{"compound": "SiPCl", "space_group": "No. 1", "system": "selenium-on-chlorine substitution (SeCl), site fraction 1/10", "method": "LDA", "ΔE_sub [eV]": 0.66}